compound	system	theory	remark	result
amorphous phase of In-Ga-Zn-O with 2:2:1 cation stoichiometry	O atom (bonded to 2 In and 1 Ga at 1.93 to 2.17 Å), defect-free, quenched sample 6	DFT-r2SCAN	such values missed their lab check; a learned potential made the glass	¹⁷O QCC (C_Q) 4.95 MHz; asymmetry parameter η of the electric field gradient tensor 0.50
amorphous In-Ga-Zn oxide (In:Ga:Zn = 5:1:3)	O atom (bonded to 2 In, 1 Ga and 1 Zn; 3.37 Å from the defect) at interstitial H (charge +1; as a hydroxyl; nearest metals In at 2.3 Å, In at 2.5 Å, In at 2.6 Å, Ga at 2.6 Å and In at 3.2 Å)	LAK on r²SCAN geometries	such values missed their lab check; a learned potential made the glass	¹⁷O QCC (C_Q) 3.86 MHz